Calculated properties

K6O2S (P-31m), under 6 GPa / rev-vdW-DF2 (remark: doubtful: the pseudopotential, basis or grid may have caused an error; without LO-TO splitting) / top zone-centre optical mode 404 cm^-1
MgLuPO (R-3m) / r2SCAN meta-GGA (remark: without LO-TO splitting) / top zone-centre optical mode 515 cm^-1
TiNBr (R-3m), -3% uniaxial strain along [11-20], other dimensions held / optB88-vdW (remark: without LO-TO splitting) / top zone-centre optical mode 600 cm^-1
PdNa2S2 (Cmc21) / r2SCAN meta-GGA (remark: without LO-TO splitting) / top zone-centre optical mode 330 cm^-1
RuSrBa2S6 (R-3) / MACE-MPA-0 (machine-learned potential) (remark: not the ground state; without LO-TO splitting) / top zone-centre optical mode 352 cm^-1
WNbMo4 (P-3m1) / PET-OMat-S (machine-learned potential) (remark: without LO-TO splitting) / top zone-centre optical mode 244 cm^-1
RbKNa2Se2 (P4mm) / PBEsol+D3(BJ)-ATM (remark: without LO-TO splitting) / top zone-centre optical mode 215 cm^-1
SrTa2O6 (strontium metatantalate) (P-31m) / PET-OMAD-S (machine-learned potential) (remark: without LO-TO splitting) / top zone-centre optical mode 737 cm^-1